rev-vdW-DF2 run on trigonal ordered ReSe0.5Te1.5 [P3m1, trigonal] finished: density = 9.431 g/cm^3, nearest-neighbor distance averaged over all atoms = 2.647 Å, lattice constant a = 3.590 Å, unit-cell parameter c = 13.16 Å, average distance from the Re site to its 6 nearest neighbors = 2.661 Å
PBEsol run on orthorhombic MgCd3S2Se2 [Amm2, orthorhombic] finished: density = 4.676 g/cm^3, nearest-neighbor distance averaged over all atoms = 2.525 Å, lattice constant a = 4.195 Å, b = 8.367 Å, unit-cell parameter c = 11.81 Å, average distance from the Cd site to its 4 nearest neighbors = 2.579 Å
PBE run on orthorhombic ordered Ge0.5Si0.5O2 [Cmmm, orthorhombic] finished: density = 5.142 g/cm^3, nearest-neighbor distance averaged over all atoms = 1.823 Å, lattice constant a = 6.129 Å, b = 6.203 Å, unit-cell parameter c = 2.798 Å, average distance from the Ge site to its 6 nearest neighbors = 1.900 Å
PBE+D3(BJ) run on trigonal ordered WS1.5Se0.5 [P-3m1, trigonal], P-3m1-ordered, unlike-pair fraction 20% finished: density = 8.349 g/cm^3, nearest-neighbor distance averaged over all atoms = 2.430 Å, lattice constant a = 3.184 Å, unit-cell parameter c = 24.60 Å
PBEsol run on AuIn3 [I4/mmm] finished: density = 10.09 g/cm^3, nearest-neighbor distance averaged over all atoms = 3.145 Å, lattice constant a = 4.509 Å, unit-cell parameter c = 8.771 Å, shortest distance between gold and a neighbouring atom = 3.145 Å
PBEsol run on rhombohedral ordered PbGe0.5Sn0.5 [R3m, rhombohedral] finished: density = 7.321 g/cm^3, nearest-neighbor distance averaged over all atoms = 2.775 Å, lattice constant a = 4.542 Å, unit-cell parameter c = 23.07 Å, average distance from the Pb site to its 4 nearest neighbors = 2.890 Å
PBE run on trigonal manganese nickel antimonide MnNiSb2 [P-3m1, trigonal] (remark: not the ground state) finished: density = 7.913 g/cm^3, nearest-neighbor distance averaged over all atoms = 2.658 Å, lattice constant a = 3.988 Å, unit-cell parameter c = 5.440 Å, average distance from the Sb site to its 6 nearest neighbors = 2.675 Å
PBEsol run on β-tin Si finished: density = 3.103 g/cm^3, nearest-neighbor distance averaged over all atoms = 2.480 Å, lattice constant a = 4.783 Å, unit-cell parameter c = 2.627 Å, average distance from the Si site to its 6 nearest neighbors = 2.529 Å; vs experiment: Si (Fd-3m): density = 2.3 g/cm³ (298 K, rounded value)